Calculations on tetragonal CeRh2P2 (100) (space group P4/nmm) (6.2-Å-thick slab) with WC yield a N(E) within ~0.2 eV of EF of 1.329 states/eV per atom.
With DFT (PBEsol), we obtain for monoclinic Bi3SbSe2Te4 (010) (space group Cm) (8.6-Å-thick slab) an electron affinity χ of 4.28 eV.
With PBE+D3(BJ), we obtain for trigonal TaWS4 (space group P-3m1) a N(E) within ~0.4 eV of EF of 0.319 states/eV per atom.
Calculations on NaC (space group Immm) with DFT (PBE) yield a GH of 15.20 GPa and an isotropic Young's modulus in the Voigt–Reuss–Hill (VRH) scheme of 38.90 GPa.
With DFT (PBEsol), we obtain for Hf_Ta in tetragonal Ti2TaNbRu4 (space group P4/mmm) (1/4 substitution) a unit cell dimension a of 4.384 Å, a cell parameter along the c axis of 6.199 Å, a mean distance between the dopant and its 8 nearest neighbours of 2.708 Å and a change in average atomic volume of 0.443 %.
With DFT (PBE), we obtain for a (001) slab of YSb (thickness ~9 Å, Lu replacing the outermost Y atoms) a theoretical band-gap energy of 0.00 eV.
Calculations on tetragonal ZrO2 (100) (21.7-Å-thick slab) with r2SCAN meta-GGA yield an electron affinity χ of 2.00 eV. Experiment gives ZrO2 (phase not stated) an electron affinity of 2.07 eV.
Calculations on monoclinic Cs4SnGeI11Cl (space group Cm) with r²SCAN+D3(BJ)-ATM yield a theoretical band-gap energy of 0.15 eV.